Computed values

interstitial O in amorphous InGaZnO4 of low density (5.53 g/cm³), mean over sites by HSE06 (relaxed in HSE06) (remark: a learned potential made the glass; not checked against measurements; it may sooner change its charge at most sites; a lower hop is often missed) -> lowest single-hop barrier (charge 0, the O-O bond passes to another pair of O) 1.55 eV